Simulation summary

Calculations on Al4Zr2C5 in #166 with optB88-vdW yield a D(E) averaged from about 0.4 eV below to about 0.4 eV above E_F of 0.168 states/eV per atom.
With PBEsol, we obtain for Pb substituting for In (6-fold site) in a sheet of In3Se4 (1 in 12) a D(E) averaged from about 0.4 eV below to about 0.4 eV above E_F of 0.185 states/eV per atom.
With r2SCAN+rVV10, we obtain for Mn substituting for Ru in Ru2Cl5I in Amm2 (1 in 8) a D(E) averaged from about 0.4 eV below to about 0.4 eV above E_F of 0.572 states/eV per atom, a spin polarization near the Fermi level of 35.27 % and a maximum local spin moment of 4.133 Bohr magnetons.
With HSE06, we obtain for a neutral strontium vacancy defect in SrAu2AgZn2 in #164 (supercell size: 36 atoms) (remark: doubtful) a D(E) averaged from about 0.4 eV below to about 0.4 eV above E_F of 0.331 states/eV per atom.
With r2SCAN+rVV10, we obtain for Mn substituting for Mo in TaWMo2N4 in P-3m1 (1 in 8) a D(E) averaged from about 0.4 eV below to about 0.4 eV above E_F of 0.347 states/eV per atom, a spin polarization near the Fermi level of 9.75 %, a net spin magnetization integrated over the cell of 3.536 Bohr magnetons and a maximum local spin moment of 3.571 Bohr magnetons.
Calculations on a neutral germanium vacancy defect (5-fold site) in LaAu2Ge2 in #129 (supercell size: 30 atoms) with PBEsol yield a D(E) averaged from about 0.4 eV below to about 0.4 eV above E_F of 0.428 states/eV per atom.
With PBEsol, we obtain for a nitrogen-for-carbon substitution (site 3 of 3) in Zr2Ta3C5 in #12 (1 out of 15) a D(E) averaged from about 0.4 eV below to about 0.4 eV above E_F of 0.262 states/eV per atom.
With PBEsol, we obtain for MnPd3Pt2 in #5 (remark: not the ground state) a D(E) averaged from about 0.4 eV below to about 0.4 eV above E_F of 1.083 states/eV per atom, a spin polarization near the Fermi level of 23.89 %, a G_H of 71.23 GPa, a VRH Young's modulus of 192.4 GPa, a maximum zone-centre phonon frequency ω_max of the modelled cell of 228.0 cm-1 and a maximum local spin moment of 3.901 Bohr magnetons.
Calculations on a neutral Mg vacancy in MgHf2C in P63/mmc (32-atom cell) with r2SCAN yield a D(E) averaged from about 0.4 eV below to about 0.4 eV above E_F of 0.585 states/eV per atom.
Calculations on a zirconium-for-hafnium substitution in Hf2WCr3 in #166 (doped with 25% zirconium) with r2SCAN+rVV10 yield a D(E) averaged from about 0.4 eV below to about 0.4 eV above E_F of 0.609 states/eV per atom.
Calculations on neutral hydrogen in an interstitial position in Hf4BN2 in #63 (supercell size: 42 atoms) with HSE06 (remark: doubtful: the average over energy may be far from the value at the Fermi level itself, and can even change the other way) yield a D(E) averaged from about 0.4 eV below to about 0.4 eV above E_F of 0.242 states/eV per atom.
Calculations on Ba2MgPd4Sb3 in #115 with HSE06 yield a D(E) averaged from about 0.4 eV below to about 0.4 eV above E_F of 0.353 states/eV per atom.
Calculations on a silicon-for-carbon substitution (next to 3 Nb and 3 V) in TaNb4VC3 in #156 (1 out of 12) with PBEsol yield a D(E) averaged from about 0.4 eV below to about 0.4 eV above E_F of 0.564 states/eV per atom.
Calculations on an aluminum-for-silicon substitution (site 3 of 3) in Ca2PtPd3Si4 in #21 (1 out of 12) with SOGGA yield a D(E) averaged from about 0.4 eV below to about 0.4 eV above E_F of 0.448 states/eV per atom.
Calculations on Ni16CrIn15 in #225 with r2SCAN yield a D(E) averaged from about 0.4 eV below to about 0.4 eV above E_F of 0.483 states/eV per atom, a spin polarization near the Fermi level of -3.59 % and a maximum local spin moment of 3.581 Bohr magnetons.
Calculations on Sc6SeS5 in #12 with r2SCAN yield a D(E) averaged from about 0.4 eV below to about 0.4 eV above E_F of 0.504 states/eV per atom.